First-principles data

Q: What does hybrid DFT (HSE06) give for a V_O–2H complex near the Al2O3/As-terminated In0.5Ga0.5As(001) interface (1.0 Å into the amorphous Al2O3 from interface 1, the upper As-terminated (001) face of In0.5Ga0.5As against Al2O3) (remark: one site in one model; one charge is only metastable; the passivant doesn't stay bonded at the defect; includes a wider rearrangement of the stack; this method missed its lab check)?
A: The trap energy E_T − E_V for the +2/0 transition, with respect to the In0.5Ga0.5As valence band is -0.80 eV.

Q: What does r2SCAN+rVV10 give for the band of the O-H stretch of OH bonded to Al and Hf (the higher in wavenumber of 2 such; one mode per cell) at the reacting site after the step O-H* + HfCl4 → O-HfCl3* + HCl on hydroxylated α-Al2O3(1-102), with 4.1 terminal OH and 4.1 bridging OH per nm² (1.2 nm² cell) (remark: not checked against measurements; the product may have lower forms)?
A: The surface-normal component of the infrared intensity per cell is 7.1 km/mol.